According to r2SCAN, La3Pd2Cu4 in C2/m, no. 12 has a La 5d partial density of states at the Fermi level per eV per La atom of 1.12, a La 4f partial density of states at the Fermi level per eV per La atom of 0.10, a Pd 4d partial density of states at the Fermi level per eV per Pd atom of 0.14 and a Cu 3d partial density of states at the Fermi level per eV per Cu atom of 0.081.

At the r2SCAN level, Cu3Si in P63/mmc, no. 194 shows an ε2 at 3 eV excluding the intraband (Drude) term of 13 and an ε2 at 5 eV excluding the intraband (Drude) term of 7.9.

At the r2SCAN level, Na3BP2O8 in C2/c shows an average partial charge on sodium by Bader partitioning of 0.90 e, an average partial charge on boron by Bader partitioning of 2.45 e, an average partial charge on phosphorus by Bader partitioning of 3.87 e and an average partial charge on oxygen by Bader partitioning of -1.61 e.

At the r2SCAN level, BaMg2IrIn in P4/mmm, no. 123 shows a bare intraband plasma frequency ħω_p of 3.05 eV, an energy of the lowest plasmon mode of 10.23 eV, a solar absorptance αs (opaque) of 59 %, a visible transmittance T_vis at a film thickness of 10 nm of 28 %, a spectral width of the hyperbolic regime of 0.00 eV and an interband ε2 averaged over 800–2500 nm of 7.2.

At the r2SCAN level, ScZrS3 in P21/m, no. 11 shows a reflectivity (450 nm) of 29 %, a reflectivity (550 nm) of 21 %, a reflectivity (633 nm) of 16 % and a reflectivity (650 nm) of 15 %.

At the r2SCAN+rVV10 level, Ra3SrS4 in Cmmm, no. 65 shows a volume per atom of 33.6 Å3/atom.

At the r2SCAN+rVV10 level, C10H10Br2O6 in Cc, no. 9 shows a conduction-band effective mass along b of 2.1 m0.

At the r2SCAN+rVV10 level, C16H10BrF3N2O in P-1, no. 2 shows a 2p orbital population per C atom (occupied states) of 2.6, a VBM-referenced center of mass of the occupied C 2p partial DOS of -4.92 eV, a 1s orbital population per H atom (occupied states) of 0.7, a VBM-referenced center of mass of the occupied H 1s partial DOS of -5.18 eV, a 2p orbital population per O atom (occupied states) of 4.6 and a VBM-referenced center of mass of the occupied O 2p partial DOS of -2.86 eV.

At the r2SCAN level, Rb3KTc2O8 in P-3m1 shows a volume magnetization μ0M of 0.085 T.

At the r2SCAN level, Sr2BiF2 in I4/mmm shows a 400–700 nm absorption cross section per volume of a sphere in water in the small-particle limit of 37 μm²/μm³ and a 700–1350 nm absorption cross section per volume of a sphere in water in the small-particle limit of 3.3 μm²/μm³.

At the HSE06 level, CsAlGeSe3 in Cmcm, no. 63 shows a calculated minimum direct band gap of 1.48 eV and a calculated E_gap with SO coupling of 1.28 eV.

At the r2SCAN+rVV10 level, Ag2Br13 in P-1, no. 2 shows an ωp of 1.93 eV, an rms Fermi velocity ⟨v_F²⟩^(1/2) of 3.71 ×10⁵ m/s, a ρ0 × λ of 51.3 ×10⁻¹⁶ Ω m², a ħω_p,min of 0.29 eV, a maximum plasma frequency of 3.12 eV and a resistivity scaling figure of merit ρλ for the best axis of 20.0 ×10⁻¹⁶ Ω m².

At the r2SCAN+rVV10 level, Ba2OBr2 in Ibam, no. 72 shows a B0 of 32 GPa.

According to r2SCAN, La3AlSi2 in Pnma, no. 62 has an electronic DOS at the Fermi energy of 0.57 per eV per atom.

At the r2SCAN+rVV10 level, C10H16ClCuN4S2 in C2/c, no. 15 shows a volume per atom of 10.5 Å3/atom.

According to r2SCAN+rVV10, Cs2LiScBr6 in R-3m has an energy separation ΔE to the next valence band of 0.01 eV.